First-principles data

- amorphous In-Ga-Zn oxide (In:Ga:Zn = 1:1:2), O atom (bonded to 3 Zn; to 1 In and 3 Zn without the defect; 3.37 Å from the defect) at an O vacancy (charge 0; the missing O was bonded to 1 Ga and 3 Zn; nearest metals Ga at 1.4 Å, Zn at 1.7 Å, Zn at 1.7 Å, Zn at 2.3 Å and Zn at 3.3 Å): LAK on r2SCAN geometries (remark: such values missed their lab check; a learned potential made the glass; the sign means little, as η is near 1) ¹⁷O quadrupole coupling constant (C_Q) -1.67 MHz
- amorphous In-Zn oxide (In:Zn = 1:5), O atom (neighbours Zn at 1.94 Å (which has 4 O), Zn at 1.99 Å (4 O), In at 2.11 Å (5 O), In at 2.30 Å (5 O); 2.43 Å from the defect) at an O vacancy holding one H (charge +1; as H on metal; the missing O was bonded to 2 In and 2 Zn; nearest metals Zn at 2.0 Å, In at 2.2 Å, Zn at 2.3 Å, In at 2.4 Å and In at 2.8 Å): LAK ΔSCF on r2SCAN geometries (remark: not checked against measurements; a learned potential made the glass; without the cell's charged background, about 0.2 eV higher per unit of positive charge) O 1s BE shift vs. mean O BE of the defect-free film 0.33 eV
- TiI4 on the Al-terminated (110) surface of γ-TiAl bearing 6.6 I atoms per nm², supercell area of 1.37 nm²: r2SCAN+rVV10//rev-vdW-DF2 (remark: the same calculation in rev-vdW-DF2 missed its lab check on clean surfaces; the surface itself rearranges; may include a further rebuilding of the surface; the slab's lower magnetic state isn't used) surface binding energy of the adsorbate, E_b (negative if bound) -0.58 eV
- amorphous MgAl2O4, one He atom, at one cell's bottleneck, in a ring of 4 Al and 4 O atoms, centred 1.67 Å from the nearest atom of the undisturbed glass, closest contact He to Al 2.00 Å: r2SCAN on r2SCAN+rVV10 geometries (remark: not checked against measurements; a learned potential made the glass; bonds of the glass change) permeation activation energy E_P (maximum along the most favorable pathway through the glass, measured from the free gas) 1.73 eV, energy barrier for diffusion along the easiest path through the glass (highest point minus lowest-energy site) 1.44 eV
- free-standing Hf0.5Zr0.5O2 slab (parent phase: non-polar orthorhombic Pbcn, orientation: (100), cation layers: 6), cations ordered in alternating Hf and Zr planes, 2 H2O added to each face of the 30 Å² surface cell, Miller indices for a 4.9 × 5.7 × 5.2 Å cell: PBEsol on r2SCAN+rVV10 geometries (remark: the same calculation in r2SCAN+rVV10 missed its lab check; the bare film is only metastable) ΔE_ads per H2O vs. the bare slab (exothermic if negative) -1.822 eV
- Hf(OiPr)4 adsorbed on Si0.5Ge0.5(100)-(2×1), with one H on each dimer atom, adsorbed as the whole molecule, 0.41 per square nanometre: r2SCAN+rVV10 (remark: not checked against measurements; one random arrangement of the alloy; counts from the monomer, though the vapour can be largely dimers; at best metastable, as a reacted form is lower in r2SCAN+rVV10) adsorption energy, negative when adsorption is favourable -0.79 eV
- intragranular diffusion of Bi in bulk Cu: DFT-PBEsol (remark: the same calculation in r2SCAN missed its lab check) energy of substitutional Bi relative to the lowest-energy Bi configuration there 0.00 eV, energy of the Bi_Cu–v_Cu pair above the most favourable Bi configuration there 0.64 eV
- alpha-Al2O3 in R-3c, Ca on Al's site next to Zr on Al's site, charge +2, spin 1, about C1 symmetry, nucleus: Ca with 6 O at 2.06 to 2.37 Å, part of the defect, 4.08 Å from the atom with the most spin: DFT-HSE06 (remark: the isotropic part lacks core polarization) isotropic hyperfine coupling constant a_iso of ⁴³Ca -12.8 MHz, anisotropic ⁴³Ca hyperfine constant b (A∥ = a + 2b) -1.79 MHz
- SiGe (F-43m) with Zn on 1.56% of the Si sites (3.7×10²⁰ cm⁻³), ordered alloy, periodic array of neutral dopants, at the undoped r2SCAN lattice, no spin-orbit coupling: DFT-r2SCAN (remark: not checked against measurements) change in VBM energy due to doping, with the host atom cores as reference 0.188 eV, VBM spectral weight 77 %, Zn character of the VBM 5.6 %, dopant-induced CB edge shift (host-core reference) 0.042 eV, CBM spectral weight 99 %, projection of the CBM state onto Zn 0.3 %
- otherwise clean, 2×1-reconstructed (001) face of silicon with rebonded steps of type SB, reaction PH2* → PH* + H* (decomposition of an adsorbed fragment; the group's H moves to a surface Si atom that is three or more bonds from its site, and its P atom bonds to a surface Si atom that is bonded to its site) at two neighbouring rebonded atoms at a step's foot (Si-PH2 and Si-H), 4.73 nm² supercell: r2SCAN+rVV10 (remark: a bare dimer is flat rather than buckled in some state; the steps were kept buckled, though a level form with spins is lower in some methods) length of the newly formed H-Si bond in the product 1.49 Å, length of the newly formed P-Si bond in the product 2.28 Å
- chlorinated monoclinic HfO2(-111), with 9.2 Cl per nm², reaction Hf(NH2)2* + Cl* + NH3(g) → Hf(NH2)3* + HCl(g) at a top Hf atom (originally bonded to 4 O and 3 Cl), 1.31 nm² cell: HSE06-D3(BJ)//r2SCAN+rVV10 (remark: not checked against measurements; includes the strain of a crowded layer; may include a rearrangement of the surface) energy change on ligand uptake 0.37 eV
- dissociation of adsorbed Al(CH2CHCH2)Cl into adsorbed AlCl and CH2CHCH2 on the Al-terminated Ni2Al3(10-11) surface: optB88-vdW//rev-vdW-DF2 (remark: this method puts whole depositions too far uphill) reaction energy with each species adsorbed separately -0.39 eV
- regular Si-O bond near the interface of SiO2-covered Si0.5Ge0.5(001) strained to the Si lattice constant, 0.8 Å into the amorphous SiO2 from interface 1, total charge 0, reaction: among the atoms of Si-O + H2O, a step that breaks O-H and forms Si-O, Si-O and O-H: r2SCAN+rVV10 (remark: one path at one site in one model; not checked against measurements) reaction energy 1.33 eV
- hydrolytic Si–O cleavage facilitated by aqueous F⁻ in a Si(OSiH3)2F-OSiH3 cluster representing SiO2, associative attack at 1 molar etchant, with 3 more water molecules included explicitly: ωB97M-V/SMD//B3LYP-D4 (remark: this method missed its lab check; in ωB97M-V/SMD it lies below a neighboring minimum, so is no barrier from that side) Gibbs energy ΔG of transition state 3 (involving 2 hydrogen transfers) at 25 °C referenced to the reactants at infinite separation 48.8 kJ mol⁻¹
- the reaction Ru(chd)(CO)3* → Ru(cyclo[CH2CHCHCHCHCH])(CO)3* + H* on Ru(10-15) precovered with 11.8 H per nm², 1.69 nm² cell, chd: 1,3-cyclohexadiene: harmonic transition-state theory on RPBE//rev-vdW-DF2 (remark: may be too fast, as any rise to the separated fragments isn't counted) log10 of the reactive sticking probability at 300 °C, assuming no blocking by the layer -20.0
- bare TiN(100), ordered monolayer of the phosphonic acid C18H39O3P (R-PO(OH)2 → RPO3H* + ½ H2, R = octadecyl), 3.2 molecules per nm², 2 per cell: rev-vdW-DF2 (remark: not checked against measurements) reaction energy per molecule relative to the uncoated surface and gas-phase molecules (negative = favorable) -4.44 eV, area-normalised energy of reaction between the uncoated substrate and the vapour (negative when exothermic) -14.2 eV/nm², work function of the bare surface 3.19 eV